rev-vdW-DF2 predicts that a sheet of Hf3ZrSe8 has a hole mass (harmonic mean over directions) of 0.180 m_e.
PBE gives Mn on the Li site (MnLi) in LiH2N [P42/ncm, tetragonal] (with 25% manganese) (remark: doubtful: the moment doesn't fit the electron count, so bands are partly filled on this k-mesh) a theoretical gap between filled and empty levels of 0.000 eV.
PBEsol gives WCrO6 [P4cc, tetragonal] a volume of 12.4 Å³/atom.
PBE gives In4AlP2As3 [R3m, rhombohedral] an energy of formation of -0.27 eV/atom.